Computed values

Task: estimate the ωB97M-V//ωB97X-D3(BJ) result for gaseous SbOCl2 (name: dichlorooxoantimony).
Answer: O 2p contribution to the orbital occupied by the extra electron at the optimized anion geometry 64 %, Cl 3p contribution to the orbital occupied by the extra electron at the optimized anion geometry 16 %, Sb 5s contribution to the orbital occupied by the extra electron at the optimized anion geometry 10 %, Sb 5p contribution to the orbital occupied by the extra electron at the optimized anion geometry 7 % and √⟨r²⟩ of the excess-electron orbital at the anion's equilibrium structure 1.9 angstrom

Task: estimate the ωB97M-V//ωB97X-D3(BJ) result for gaseous Sn(OtBu)3 (name: tris(tert-butoxo)tin).
Answer: O 2p contribution to the orbital occupied by the extra electron at the optimized anion geometry 37 %, Sn 5s contribution to the orbital occupied by the extra electron at the optimized anion geometry 27 %, Sn 5p contribution to the orbital occupied by the extra electron at the optimized anion geometry 25 %, C 2p contribution to the orbital occupied by the extra electron at the optimized anion geometry 7 % and √⟨r²⟩ of the excess-electron orbital at the anion's equilibrium structure 2.2 angstrom

Task: estimate the ωB97M-V//ωB97X-D3(BJ) result for gaseous RuO4 (name: ruthenium tetroxide).
Answer: O 2p contribution to the orbital occupied by the extra electron at the optimized anion geometry 60 %, Ru 4d contribution to the orbital occupied by the extra electron at the optimized anion geometry 38 % and √⟨r²⟩ of the excess-electron orbital at the anion's equilibrium structure 1.6 angstrom

Q: What does ωB97M-V//ωB97X-D3(BJ) give for gaseous SnOBr (name: bromooxotin)?
A: The O 2p contribution to the orbital occupied by the extra electron at the optimized anion geometry is 67 %, the Br 4p contribution to the orbital occupied by the extra electron at the optimized anion geometry is 13 %, the Sn 5s contribution to the orbital occupied by the extra electron at the optimized anion geometry is 10 %, the Sn 5p contribution to the orbital occupied by the extra electron at the optimized anion geometry is 6 % and the √⟨r²⟩ of the excess-electron orbital at the anion's equilibrium structure is 1.9 angstrom.

Task: estimate the ωB97M-V//ωB97X-D3(BJ) result for gaseous OEt (name: ethoxyl radical).
Answer: O 2p contribution to the orbital occupied by the extra electron at the optimized anion geometry 80 %, H 1s contribution to the orbital occupied by the extra electron at the optimized anion geometry 17 % and √⟨r²⟩ of the excess-electron orbital at the anion's equilibrium structure 1.3 angstrom

Task: estimate the ωB97M-V//ωB97X-D3(BJ) result for gaseous Sn(OMe)3 (name: trimethoxotin).
Answer: O 2p contribution to the orbital occupied by the extra electron at the optimized anion geometry 31 %, Sn 5p contribution to the orbital occupied by the extra electron at the optimized anion geometry 29 %, Sn 5s contribution to the orbital occupied by the extra electron at the optimized anion geometry 29 %, H 1s contribution to the orbital occupied by the extra electron at the optimized anion geometry 5 %, C 2p contribution to the orbital occupied by the extra electron at the optimized anion geometry 4 % and √⟨r²⟩ of the excess-electron orbital at the anion's equilibrium structure 2.1 angstrom

Q: What does ωB97M-V//ωB97X-D3(BJ) give for gaseous RuOCl (name: chlorooxoruthenium)?
A: The O 2p contribution to the orbital occupied by the extra electron at the optimized anion geometry is 56 %, the Ru 4d contribution to the orbital occupied by the extra electron at the optimized anion geometry is 35 %, the Cl 3p contribution to the orbital occupied by the extra electron at the optimized anion geometry is 5 % and the √⟨r²⟩ of the excess-electron orbital at the anion's equilibrium structure is 1.6 angstrom.